DFT results

| Crystal | Case | Method | Remark | Result |
|---|---|---|---|---|
| scission of surface-bound C2H2 to 2 surface CH on the silicon-terminated (112) facet of tetragonal MoSi2 | - | rev-vdW-DF2 | not checked against measurements; the surface itself rearranges | energy change of the surface reaction, each species adsorbed on its own -0.58 eV |
| clean ruthenium (0001) surface | reaction [C6H5N]H* + AlEt3 → [C6H5N]AlEt2* + C2H6 (AlEt3 = triethylaluminium) at a full inhibitor layer of aniline (bound by aniline → C6H6N* + ½ H2; 1.9 per nm²), 1.57 nm² periodic slab model | r2SCAN+rVV10 | - | d(H–C) of the reacting pair at the TS 1.46 Å; d(Al–N) of the reacting pair at the TS 1.91 Å; d(N–H) of the reacting pair at the TS 1.34 Å; d(Al–C) of the reacting pair at the TS 2.15 Å |
| a-In–Ga–Zn–O with cation ratio In:Ga:Zn = 4:2:3 | O atom (bonded to 1 In, 1 Ga and 1 Zn; 3.67 Å from the defect) at interstitial H (charge -1; as a hydroxyl; nearest metals Zn at 2.6 Å, In at 2.6 Å, In at 2.7 Å, Ga at 2.8 Å and Ga at 3.1 Å) | HSE06 on r2SCAN geometries | such values missed their lab check; a learned potential made the glass; it may ionize in a larger cell; metals trap two of the electrons, and in HSE06 such forms are almost never as stable as charge +1 | C_Q(¹⁷O) 5.68 MHz |
| gaseous SiH3(nBu)⁺ | doublet, cation of: butylsilane | ωB97X-D3(BJ) | - | zero-point energy 3.961 eV |